DFT results

| compound | symmetry | system | functional | electron affinity (EA) [eV] |
|---|---|---|---|---|
| Fr2RbLuF6 | Fm-3m | (110) surface, 13.6 Å film | r2SCAN+D3(BJ)-ATM | 1.25 |